First-principles data

Compound & Symmetry & Functional & Total magnetic moment per atom [μB/atom] \\
\hline
EuAg2Si2 & I4/mmm & r2SCAN & 0.0 \\
Ag3CrS4 & I-42m & r2SCAN & 0.1 \\
Fr3PtO4 & I4/mmm & r2SCAN & 0.0 \\
CeNbO4I & C2/m & r2SCAN & 0.1 \\
La5Os2O12 & C2/m & r2SCAN & 0.0 \\
USb & R-3m & r2SCAN+rVV10 & 1.4 \\
Sr8In2Ge & C2/m & r2SCAN & 0.2 \\
U3Pt3Sn4 & I-43d & r2SCAN & 0.0 \\
Fe3Ni4Pt4 & Immm & r2SCAN & 1.3 \\
La3Mg2RuO9 & P2_1/c & r2SCAN & 0.0 \\
Zr5Mn4Fe & P4/mmm & r2SCAN & 1.2 \\
Sc6Mn2Bi & Immm & r2SCAN & 0.0 \\
Li4Mn3O7 & P-1 & r2SCAN+U & 0.2 \\
Rb3Bi2NpS6 & C2/m & r2SCAN+rVV10 & 0.0 \\
Fe3NbV2(PO4)6 & R3 & r2SCAN+U & 0.1 \\
YCu2Br6 & C2/c & r2SCAN+U+rVV10 & 0.0 \\
MgCo2Ga2 & P4/mbm & r2SCAN & 0.0 \\
GdAg2 & I4/mmm & r2SCAN & 0.0 \\
V2Rh5Pt & Amm2 & r2SCAN & 0.0 \\
Sc3Mn3Al7Si5 & P6_3/mmc & r2SCAN & 0.0 \\
La4SnSbN & Cmcm & r2SCAN+rVV10 & 0.2 \\
Na2YMnSe4 & P2/m & r2SCAN & 0.5 \\
CuCoBrCl3 & P1 & r2SCAN+U+rVV10 & 0.7 \\
CuNiSe4 & P2_1/c & r2SCAN & 0.0 \\